Computed values

Q: What does DFT (r2SCAN) give for B3 S10 Tl3 (space group #2)?
A: The me* is 0.80 m0.

Q: What does DFT (r2SCAN) give for As1 Mn1 Ti1 (space group #62)?
A: The G is 82.9 GPa, the modulus of elasticity in tension is 200 GPa, the transverse contraction ratio is 0.21, the mass per unit volume is 6.74 g/cm3, the bulk modulus −V(∂P/∂V) is 114 GPa and the universal anisotropy factor AU is 0.32.